Computed values

crystal & case & theory & remark & log10 of the equilibrium fractional coverage by the intact molecule, ignoring reactions (250 °C) \\
\hline
(2×1) oxygen-covered W(110) surface (½ ML in threefold sites) & HfCl4 adsorbed on a full inhibitor layer of aniline (bound by aniline → C6H6N* + ½ H2; 3.5 per nm²), less one molecule per cell,, cell footprint 1.70 nm², gas pressure set to 10 Pa & transition-state theory on optB88-vdW//r2SCAN+rVV10 & not checked against measurements; the inhibitors move aside, over an unknown barrier; with estimated vibrations & -5.7 \\
surface-chlorinated (-111)-oriented monoclinic HfO2 carrying 2.3 terminally bound and 6.9 bridge-bonded Cl per nm² & aniline adsorbed, cell footprint 1.31 nm², gas pressure set to 10 Pa & transition-state theory on optB88-vdW//r2SCAN+rVV10 & not checked against measurements; includes the strain of a crowded layer & -6.6 \\
bare (100) face of TiN & Co(CO)3(NO) adsorbed on a full inhibitor layer of aniline (bound by aniline → C6H6N* + ½ H2; 4.5 per nm²), cell footprint 1.78 nm², gas pressure set to 10 Pa & transition-state theory on optB88-vdW//r2SCAN+rVV10 & not checked against measurements; with estimated vibrations & -9.9 \\